DFT results

crystal; symmetry; case; functional; direction-averaged optical dielectric constant; mean long-wavelength refractive index; birefringence n∥ − n⊥ relative to the optic axis
tetragonal BaScF5; P4/mmm; fixed BaYF5 cell; HLE16; 2.592; 1.610; -0.100